With r²SCAN, we obtain for AuCoV4C2 (P-6m2, hexagonal) a Drude plasma frequency of 2.60 eV, an RMS Fermi velocity of 2.04 ×10⁵ m/s, an interconnect figure of merit ρλ of 17.3 ×10⁻¹⁶ Ω m², a ħω_p,min of 2.59 eV, a largest principal value of ω_p of 2.61 eV and a product of bulk resistivity and mean free path (ρ_0λ) along the optimal axis of 15.9 ×10⁻¹⁶ Ω m².